Calculated properties

According to Stillinger-Weber (force field), Cd4SSeTe2 (space group P3m1, No. 156) has a Hill-averaged shear modulus GH of 25.13 GPa, a modulus of elasticity (Hill average) of 64.23 GPa, a C11 of 81.27 GPa, a C12 of 31.89 GPa, a C13 of 29.37 GPa and a C33 of 90.24 GPa.
At the PET-MAD-S 1.6 (machine-learned potential) level, RbKZrF6 (space group P312) shows a Hill-averaged shear modulus GH of 8.79 GPa, a modulus of elasticity (Hill average) of 22.69 GPa, a C11 of 47.20 GPa, a C12 of 26.52 GPa, a C13 of 12.08 GPa and a C33 of 13.06 GPa.
According to DFT (PBEsol), LiTiRhSn (space group F-43m) has a Hill-averaged shear modulus GH of 67.55 GPa, a modulus of elasticity (Hill average) of 174.8 GPa, a C11 of 198.4 GPa, a C12 of 113.2 GPa and a C44 of 92.08 GPa.
At the DFT (PBEsol) level, AgZn2AlO4 (space group I-42m, No. 121) shows a Hill-averaged shear modulus GH of 28.44 GPa, a modulus of elasticity (Hill average) of 79.85 GPa, a C11 of 174.6 GPa, a C12 of 138.6 GPa, a C13 of 123.1 GPa and a C33 of 144.7 GPa.